| compound | case | theory | remark | decadic logarithm of the uptake rate ratio r(Ru(0001))/r(SiOCH) at 150 °C |
|---|---|---|---|---|
| pristine Ru(0001) against a methylated amorphous SiO2 model of SiOCH bearing 2.8 Si-CH3 and 1.4 OH groups per nm² | initial uptake of tricarbonyl(trimethylenemethane)ruthenium after the inhibitor iodoethane (100 Pa; a layer with a one-molecule gap in each cell wherever it stays), precursor at 10 Pa | transition-state theory on r2SCAN+rVV10 (no better than guessing on published processes) | this method missed its lab check on sticking probabilities; first steps on ideal surfaces, not a film's selectivity; one patch of a glass that a learned potential made; the slab may have a lower form; this approach missed its lab check on selectivity; uptake on Ru(0001) may be too high; uptake on SiOCH may be too low | 11.0 |